First-principles data

ferroelectric lithium niobate, substitutional Ir impurity at the Nb site (Ir_Nb) / G₀W₀@r2SCAN + r2SCAN relaxation energies (remark: spin-orbit coupling matters here, and is left out; less sure for a partly filled d or f shell; a charge may not be stable; the host's gap is unsure; not converged with the cell's size; not checked against measurements) / transition level (4+/3+) above Ev 0.82 eV
ZnInGaO4 (R3m), Pb on Zn's site, ordered model, charge +2, no free-carrier scattering, 1e20 defects/cm³, averaged over directions / PBEsol (partly with r2SCAN force constants) + T-matrix and Boltzmann transport (remark: the same calculation in r2SCAN missed its lab check on dopants that give free carriers; the defect's scattering is probably a little low; the real, disordered material conducts heat much less well) / κ_lat(200 K) 24.1 W/m-K / κ_lat(400 K) 11.9 W/m-K / κ_lat(600 K) 8.09 W/m-K